DFT results

With rev-vdW-DF2//r2SCAN+rVV10, we obtain for the reaction Zr(SCH3)2* + 2 F* → Zr vacancy + ZrF2(SCH3)2(g) at a top Zr atom (originally bonded to 6 F; already out on the surface, 6.4 Å from its lattice site) on fluorinated (-111)-oriented slab of monoclinic ZrO2 with 18.0 × 10¹⁴ fluorine atoms per cm² (in a rebuilt form of the surface, 1.33 nm² cell) (remark: not checked against measurements; a state may be metastable; includes a rearrangement of the surface; the surface has many rebuilt forms, and lower ones may exist; the surface is metastable, as it has a lower form) a desorption energy (E_des) of the etch product of 2.97 eV.